Simulation summary

Q: What does r2SCAN+rVV10 give for the reaction O-H* + Mo(PhEt)2 → O-Mo(PhEt)(PhEt·H)* (Mo(PhEt)2 = bis(ethylbenzene)molybdenum) at a full inhibitor layer of acetic acid (bound by AcOH + OH* → C2H3O2* + H2O; 5.4 per nm²), less one molecule per cell, on amorphous Al2O3 surface with an OH density of 7.2 nm⁻² (1.11 nm² supercell) (remark: a surface atom is drawn up, over an unknown barrier; an unconfirmed saddle; one patch of a glass that a learned potential made; the reference layer relaxed to a lower form; the slab has a lower form)?
A: The Bader partial charge on the reacting O atom in the transition-state structure is -1.39 e, the Bader partial charge on the reacting H atom in the transition-state structure is 0.37 e, the Bader partial charge on the reacting Mo atom in the transition-state structure is 1.37 e and the Bader partial charge on the reacting C atom in the transition-state structure is -0.12 e.

Task: estimate the r2SCAN+rVV10 result for the reaction O-H* + MoO2Cl2 → O-MoO2Cl* + HCl at a full inhibitor layer of (dimethylamino)trimethylsilane (bound by SiMe3(NMe2) + H* → SiC3H9* + C2H7N; 0.7 per nm²) on methylated amorphous SiO2 as a model for SiOCH, with 2.8 Si–CH3 nm⁻² and 1.4 OH nm⁻² (1.45 nm² supercell) (remark: one patch of a glass that a learned potential made; the slab may have a lower form).
Answer: Bader partial charge on the reacting O atom in the transition-state structure -1.43 e, Bader partial charge on the reacting H atom in the transition-state structure 0.50 e, Bader partial charge on the reacting Mo atom in the transition-state structure 2.55 e and Bader partial charge on the reacting Cl atom in the transition-state structure -0.52 e

Q: What does r2SCAN+rVV10 give for the reaction O-H* + HfCp(OMe)3 → O-Hf(OMe)3* + CpH (HfCp(OMe)3 = (cyclopentadienyl)trimethoxohafnium) at a full inhibitor layer of bis(dimethylamino)dimethylsilane (bound by SiMe2(NMe2)2 + H* → SiC4H12N* + C2H7N; 1.7 per nm²) on amorphous HfO2 surface with an OH density of 6.7 nm⁻² (1.19 nm² supercell) (remark: one patch of a glass that a learned potential made)?
A: The Bader partial charge on the reacting O atom in the transition-state structure is -1.34 e, the Bader partial charge on the reacting H atom in the transition-state structure is 0.45 e, the Bader partial charge on the reacting Hf atom in the transition-state structure is 2.65 e and the Bader partial charge on the reacting C atom in the transition-state structure is -0.24 e.